First-principles data

Compound & Case & Functional & Remark & log10 of the relative uptake rate on Mo(110) versus Si₃N₄ at 250 °C & log10 of the relative uptake rate on Mo(110) versus Si₃N₄ at 400 °C \\
\hline
bare Mo(110) vs. amorphous Si₃N₄, NH₂ and NH densities 4.3 and 4.3 nm⁻² & initial uptake of MoOF4 after the inhibitor acetylacetone (enol) (100 Pa; a layer with a one-molecule gap in each cell wherever it stays), precursor at 10 Pa & transition-state theory on rev-vdW-DF2//r2SCAN+rVV10 (no better than guessing on published processes) & this method missed its lab check on sticking probabilities; first steps on ideal surfaces, not a film's selectivity; one patch of a glass that a learned potential made; the slab has a lower form; this approach missed its lab check on selectivity; uptake on Mo(110) may be too high & 0.0 & 0.1 \\